Calculated properties

Crystal; Space group; System; Functional; Remark; Formation energy [eV/atom]
PtPdAuGa intermetallic; P4mm; -; r2SCAN+SOC; -; -0.41
KBe4As3; P4/mmm; -; AM05; -; -0.22
lithium palladium antimonide (LiPd2Sb); Fm-3m; -; r²SCAN; -; -0.62
NbPtIn intermetallic; P-62m; -; LDA; doubtful: it includes the strain energy of another functional's geometry; -0.31
IrCu7; P4/mmm; -; r²SCAN; -; 0.05
Sn3S2Se4; P3m1; -; r2SCAN+D3(BJ); -; -0.48
barium manganese sulfide (Ba3Mn2S6); I4/mmm; spins ferromagnetic; GGA-PBEsol; -; -1.46
Sc4AgNi2Li; R-3m; -; PET-OMat-S (machine-learned potential); -; -0.27